DFT results

Within r²SCAN, Hf4CN3 (Cmmm) (+2% biaxial strain in the (100) plane) is found to have a largest Hf–ligand distance in the first coordination shell of 2.354 Å and a strain perpendicular to the (100) plane of -1.161 %.
Within PBEsol, Hf3TiB4 (Cmmm) is found to have a largest Hf–ligand distance in the first coordination shell of 2.430 Å.
HfPtSe₄ (P2/m, monoclinic) (ε_biax = +0.5% in the (100) plane) was studied in r²SCAN+D3(BJ), where its largest Hf–ligand distance in the first coordination shell equals 2.670 Å and its strain perpendicular to the (100) plane equals -0.441 %.
HfZrS₄ (C2/m, monoclinic) (ε_biax = +1% in the (100) plane) was studied in PBE+D3(BJ), where its largest Hf–ligand distance in the first coordination shell equals 2.546 Å and its strain perpendicular to the (100) plane equals -0.406 %.
Within PBEsol, HfNbTi₂Si₄ (Pmmm, orthorhombic) (ε_biax = -0.8% in the (100) plane) is found to have a largest Hf–ligand distance in the first coordination shell of 2.889 Å and a strain perpendicular to the (100) plane of 0.792 %.
Within PBEsol, HfZr₂NbO₈ (Pmm2, orthorhombic) (under uniaxial strain of -3% in the [100] direction) is found to have a largest Hf–ligand distance in the first coordination shell of 2.070 Å and an average strain perpendicular to the loading direction of 1.061 %.
cotunnite HfO2 (Pnma) (-2% biaxial strain in the (010) plane) was studied in PBE, where its largest Hf–ligand distance in the first coordination shell equals 2.279 Å and its strain perpendicular to the (010) plane equals 1.815 %.
HfZrGe₂O₈ (P2, monoclinic) (ε_biax = +0.5% in the (100) plane) was studied in r²SCAN, where its largest Hf–ligand distance in the first coordination shell equals 2.079 Å and its strain perpendicular to the (100) plane equals -0.582 %.
Ti5HfCN5 (Cm) (-0.5% uniaxial strain along [100]) was studied in PBE, where its largest Hf–ligand distance in the first coordination shell equals 2.205 Å and its average strain perpendicular to the loading direction equals 0.090 %.
Within PBE, Hf₃MoN₂ (Amm2, orthorhombic) (under uniaxial strain of +1.2% in the [001] direction) is found to have a largest Hf–ligand distance in the first coordination shell of 2.243 Å and an average strain perpendicular to the loading direction of -0.284 %.
Hf₂TiVN₄ (P2/m, monoclinic) (ε_biax = -1.6% in the (001) plane) was studied in PBE, where its largest Hf–ligand distance in the first coordination shell equals 2.214 Å and its strain perpendicular to the (001) plane equals 1.129 %.
HfTiSi2 (Pmc21) was studied in PBEsol, where its largest Hf–ligand distance in the first coordination shell equals 2.839 Å.
HfGe₂Si₃N₈ (Cm, monoclinic) (under uniaxial strain of +0.8% in the [001] direction) was studied in PBEsol, where its largest Hf–ligand distance in the first coordination shell equals 2.128 Å and its average strain perpendicular to the loading direction equals -0.153 %.
Within PBEsol, hafnium germanate (HfGeO₄) (Pmn2₁, orthorhombic) (ε_biax = +1.6% in the (001) plane) is found to have a largest Hf–ligand distance in the first coordination shell of 2.075 Å and a strain perpendicular to the (001) plane of -2.446 %.
Within PBE, Hf2ZrTiO8 (Pmm2) (+3% uniaxial strain along [100]) is found to have a largest Hf–ligand distance in the first coordination shell of 2.169 Å and an average strain perpendicular to the loading direction of -0.892 %.
HfZr₂TiO₈ (Cm, monoclinic) (P = 8 GPa) was studied in PBE, where its largest Hf–ligand distance in the first coordination shell equals 2.106 Å and its relative change in volume ΔV/V_0 equals -4.205 %.
Hf3NiSi4 (Pm) (+1.5% biaxial strain in the (010) plane) was studied in PBEsol, where its largest Hf–ligand distance in the first coordination shell equals 2.960 Å and its strain perpendicular to the (010) plane equals -1.387 %.
CaHf₂O₅ (Cmcm, orthorhombic) (ε_biax = -1.5% in the (001) plane) was studied in r²SCAN, where its largest Hf–ligand distance in the first coordination shell equals 2.283 Å and its strain perpendicular to the (001) plane equals 1.305 %.
Within PBE, HfTi3O8 (Immm) is found to have a largest Hf–ligand distance in the first coordination shell of 2.083 Å.
HfTi₅N₆ (C2/m, monoclinic) (ε_biax = -0.8% in the (010) plane) was studied in LDA, where its largest Hf–ligand distance in the first coordination shell equals 2.156 Å and its strain perpendicular to the (010) plane equals 0.502 %.
Within r²SCAN, HfZr3O8 (Pmm2) (+2.4% biaxial strain in the (100) plane) is found to have a largest Hf–ligand distance in the first coordination shell of 2.069 Å and a strain perpendicular to the (100) plane of -1.801 %.
HfVSe₄ (P2/m, monoclinic) (ε_biax = -0.75% in the (100) plane) was studied in PBE+D3(BJ), where its largest Hf–ligand distance in the first coordination shell equals 2.627 Å and its strain perpendicular to the (100) plane equals 0.450 %.
Within LDA, Hf₄SO₇ (P1, triclinic) (under uniaxial strain of -1% in the [010] direction) is found to have a largest Hf–ligand distance in the first coordination shell of 2.414 Å and an average strain perpendicular to the loading direction of 0.335 %.
Within r²SCAN, Hf₆TaNbC₈ (C2/m, monoclinic) (ε_biax = -4.5% in the (001) plane) is found to have a largest Hf–ligand distance in the first coordination shell of 2.294 Å and a strain perpendicular to the (001) plane of 2.484 %.
Hf₃ZrN₂ (Amm2, orthorhombic) (under uniaxial strain of +2.4% in the [001] direction) was studied in PBEsol, where its largest Hf–ligand distance in the first coordination shell equals 2.265 Å and its average strain perpendicular to the loading direction equals -0.495 %.
Hf3Zr2TiN6 (C2/m) (+2.4% uniaxial strain along [001]) was studied in r²SCAN, where its largest Hf–ligand distance in the first coordination shell equals 2.316 Å and its average strain perpendicular to the loading direction equals -0.609 %.
IrHf₂NbO₈ (Cmm2, orthorhombic) (under uniaxial strain of +1.2% in the [100] direction) was studied in LDA, where its largest Hf–ligand distance in the first coordination shell equals 2.153 Å and its average strain perpendicular to the loading direction equals -0.183 %.
Within PBE, HfZrO4 (Cmmm) (+1.5% biaxial strain in the (001) plane) is found to have a largest Hf–ligand distance in the first coordination shell of 2.127 Å and a strain perpendicular to the (001) plane of -0.883 %.
Within PBEsol, HfTa₃Si₄ (Pmmm, orthorhombic) (P = 10 GPa) is found to have a largest Hf–ligand distance in the first coordination shell of 2.940 Å and a relative change in volume ΔV/V_0 of -5.109 %.
HfSn₃O₈ (C2/m, monoclinic) (ε_biax = +0.8% in the (001) plane) was studied in PBEsol, where its largest Hf–ligand distance in the first coordination shell equals 2.078 Å and its strain perpendicular to the (001) plane equals -1.018 %.
Hf₃TiO₈ (P2/m, monoclinic) (P = 6 GPa) was studied in r²SCAN, where its largest Hf–ligand distance in the first coordination shell equals 2.062 Å and its relative change in volume ΔV/V_0 equals -2.421 %.
Within r²SCAN, HfW2TiO8 (Cmmm) is found to have a largest Hf–ligand distance in the first coordination shell of 2.139 Å.